Computed values

r2SCAN run on a Si dangling bond (backed by two Si and one Ge) near the interface of SiO2 on Si0.75Ge0.25(110) strained to Si, 0.8 Å into the Si0.75Ge0.25 from interface 2, total charge 0, reaction: Si-H → bare Si + H in a nearby bond (remark: one path at one site in one model; the climb out of an intermediate well exceeds this barrier; more than one step, with one saddle converged; the products have a lower arrangement; the same calculation in HSE06 missed its lab check) finished: Ea,rev = 0.60 eV
HSE06-D3(BJ)//r²SCAN+rVV10 with a ωB97M-V cluster correction run on Si(110) surface with each topmost Si atom bonded to one H atom, etch step (*Si)(*SiH)Si(OH)2 + H2O(g) + NH3(g) → (*Si)Si(OH)3 + *SiH2 + NH3(g) (H2O breaking the Si-Si chain bond, with NH3 as the proton's relay; once the site has reacted with 1 H2O), 1.25 nm² cell (remark: r2SCAN+rVV10 missed its lab check on barriers; a higher saddle may lie on the way; other bonds change too; the saddle covers only a later part of the step; the saddle covers only part of the step) finished: reverse barrier from an intermediate = 1.68 eV
RPBE//r²SCAN+rVV10 run on GaN(0001) at θ(Cl) = 0.75 ML with respect to top-layer Ga, etch step *GaCl + *N + HF(g) + H2O(g) → *GaCl-F + *N-H + H2O(g), where F is shared with Ga and Ga (HF splitting its H-F bond over GaCl and N, with H2O as the proton's relay), at a site where one N atom starts bonded to Ga at 1.93, Ga at 1.94, Ga at 1.95, Ga at 1.98 Å, 1.05 nm² cell (remark: not checked against measurements; a higher saddle may lie on the way; other bonds change too; the polar slab has an unscreened field; the product isn't quite the equation's; the saddle covers only a later part of the step; the saddle covers only part of the step) finished: reverse reaction barrier with the products still adsorbed = 1.01 eV
HSE06 run on •Si≡Si3 defect near the Al2O3/Si(001) interface, 0.5 Å into the Si from interface 2, the lower (001) face of Si against Al2O3, total charge 0, reaction: Si-H + H2O → Si-OH + H2 (remark: one path at one site in one model; not checked against measurements) finished: Ea,rev = 2.14 eV
LC-ωPBE run on near-interface Si dangling bond with three O neighbours in SiO2 on the polar 4H-SiC surfaces, 4.6 Å into the amorphous SiO2 from interface 1, the Si face, (0001), of 4H-SiC against SiO2, total charge 0, reaction: Si• + H2S → Si-SH + H (remark: one path at one site in one model; an end point may not be fully relaxed; not checked against measurements) finished: Ea,rev = 0.20 eV
rev-vdW-DF2//r²SCAN+rVV10 run on Ge(001)-(2×1):H surface, apart from the reacting sites, reaction SiH2Cl2(g) → SiHCl2* + H* (dissociative adsorption; SiHCl2 goes to the Sn atom and H to the Ge atom) at the two atoms of one dimer (bare Ge and bare Sn), 2.56 nm² cell (remark: r2SCAN+rVV10 missed its lab check on barriers; one fragment hasn't reached its own site; the product isn't quite the equation's; the saddle may be that of another motion) finished: reverse barrier from an intermediate = 0.76 eV
r²SCAN+rVV10 run on bare Ti(0001), reaction AlMe3 → AlMe2* + Me* (dissociative adsorption), 1.19 nm² cell (remark: this method missed its lab check on barriers; other bonds change too; r2SCAN+rVV10's magnetism here may be an artefact) finished: Ea,rev = 1.38 eV
r²SCAN+rVV10 run on otherwise clean (10-10)-oriented InN surface, reaction SiH3* → SiH2* + H* (decomposition of an adsorbed fragment; the group's H moves to a surface N atom that is two bonds from its site, and its Si atom bonds to a surface In atom that is three or more bonds from its site) at two bonded surface atoms (In-H and N-SiH3), 1.61 nm² cell (remark: this method missed its lab check on barriers; other bonds change too; the product isn't quite the equation's) finished: Ea,rev = 0.91 eV
HSE06 run on a Si dangling bond (backed by two Si and one O) near the interface of HfSiO4 on Si(001), 0.7 Å into the Si from interface 1, the upper (001) face of Si against HfSiO4, total charge +1, reaction: Si-H + H in a bond of the channel → bare Si + H2 (remark: one path at one site in one model; this method missed its lab check) finished: Ea,rev = 0.69 eV
RPBE//r²SCAN+rVV10 run on Co(0001) surface, no adsorbates or surface termination groups, reaction SiCl4 → SiCl3* + Cl* (dissociative adsorption), 0.84 nm² cell (remark: r2SCAN+rVV10 missed its lab check on barriers; other bonds change too) finished: Ea,rev = 1.74 eV
HSE06-D3(BJ)//r²SCAN+rVV10 with a ωB97M-V cluster correction run on Ge(110) surface with each topmost Ge atom bonded to one H atom, etch step (*Ge)Ge(OH)3 + H2O(g) + NH3(g) → *GeH + Ge(OH)4(g) + NH3(g) (H2O breaking the last Ge-Ge back bond, with NH3 as the proton's relay; once the site has reacted with 2 H2O), 1.36 nm² cell (remark: r2SCAN+rVV10 missed its lab check on barriers; may include the relief of strain in an etched pit) finished: E(TS) − E(adsorbed products) = 1.48 eV
RPBE//r²SCAN+rVV10 run on H-covered GaN(0001), with one Mg atom in the nearest like top site that isn't bonded to the site, reaction H* + H* → H2(g) (recombinative desorption) at two neighbouring top atoms (Ga-H and Ga-H), H on three top atoms in four, 1.05 nm² cell (remark: r2SCAN+rVV10 missed its lab check on barriers; a higher saddle may lie on the way; other bonds change too; the saddle covers only a later part of the step; the saddle covers only part of the step; the surface rearranged as it relaxed) finished: reverse activation barrier measured from the adsorbed final state = 0.91 eV
r²SCAN+rVV10 run on hydroxylated (0001) surface of α-Al2O3, with terminal and bridging OH at 5.1 and 5.1 nm⁻² respectively, etch step *Al + *OH + HI(g) → *Al-I + H2O(g) (HI turning OH into H2O), 1.37 nm² cell (remark: not checked against measurements; a higher saddle may lie on the way; the saddle covers only a later part of the step; the saddle covers only part of the step; the saddle may be that of another motion) finished: E(TS) − E(adsorbed products) = 0.24 eV
RPBE//r²SCAN+rVV10 run on amorphous Si3N4 with 4.3 NH2 and 4.3 NH per nm², etch step (*N)3Si(NH2) + HCl(g) → (*N)2SiCl(NH2) + *NH (HCl breaking the Si-N back bond), at a site where one Si atom starts bonded to N at 1.73, N at 1.73, N at 1.79, N at 1.79 Å, 1.16 nm² cell (remark: r2SCAN+rVV10 missed its lab check on barriers; a higher saddle may lie on the way; its edge-sharing tetrahedra may be unusually reactive; one patch of a glass that a learned potential made; one site of one small amorphous model; the saddle covers only a later part of the step; the saddle covers only part of the step; the surface is metastable, as it has a lower form) finished: reverse reaction barrier = -0.01 eV
RPBE//r²SCAN+rVV10 run on bare Pt(111), reaction AlMe3 → AlMe2* + Me* (dissociative adsorption), 1.07 nm² cell (remark: r2SCAN+rVV10 missed its lab check on barriers; a higher saddle may lie on the way; its electronic state is in doubt; other bonds change too; the saddle covers only a later part of the step; the saddle covers only part of the step) finished: Ea,rev = 0.82 eV
HISS run on Ge DB (Ge_2Si back-bonded) near SiO2/relaxed Si0.25Ge0.75(001), 0.5 Å into the Si0.25Ge0.75 from interface 2, total charge 0, reaction: Ge-H + H2O → Ge-OH + H2 (remark: one path at one site in one model; the products have a lower arrangement; not checked against measurements) finished: Ea,rev = 1.10 eV, energy difference between final and initial states, E_f − Ei = 1.10 eV